Computed values

Compound	Symmetry	Case	Functional	Remark	Result
reaction of HF with GeH(SiH3)F–SiH3 (model compound for SiGe) that cleaves the Ge–Si linkage in aqueous solution	-	microsolvated by 3 extra waters, 1 mol/L etchant, associative route	ωB97M-V/SMD//B3LYP-D4	this method missed its lab check; ωB97M-V's barriers for Ge and SiGe are far above those from measured etch rates	gas-phase electronic term ΔE‡_gas of the Gibbs energy of activation at 25 °C 148.2 kJ mol⁻¹; implicit solvation term in ΔG‡ (25 °C) -33.7 kJ mol⁻¹; ZPE correction to the activation free energy at 25 °C -7.0 kJ mol⁻¹; thermal enthalpy contribution to ΔG‡ at 25 °C 2.8 kJ mol⁻¹; entropy term (-TΔS) of the free energy barrier at 25 °C 44.4 kJ mol⁻¹
zincblende aluminium phosphide	F-43m, No. 216	N(P) defect, with 1 × 10²⁰ cm⁻³ of charge-neutral defects	r2SCAN + T-matrix and Boltzmann transport	this method missed its lab check	phononic thermal conductivity k_ph at 200 K 112 W/m-K; phononic thermal conductivity k_ph at 400 K 53.2 W/m-K; phononic thermal conductivity k_ph at 600 K 35.3 W/m-K
zinc-blende InAs	F-43m	interstitial K	HSE06 + a hydrogenic model with r2SCAN's band mass	a lower state may be missing; spin-orbit coupling matters here, and is left out; this method missed its lab check	E(+1/0) - E_VBM 0.43 eV; donor ionization energy (+1/0) 0.00 eV
the aqueous reaction Si(OH)(CH3)3 + HF → CH4 + SiF(OH)(CH3)2	-	undissociated molecules at 1 mol/L in pure water, no explicit solvent	ωB97M-V/SMD//B3LYP-D4	checked against only a few measurements; the continuum hydrates HF too weakly	Gibbs free energy of reaction at 25 °C -148.8 kJ mol⁻¹; Δ_rE (electronic) -147.9 kJ mol⁻¹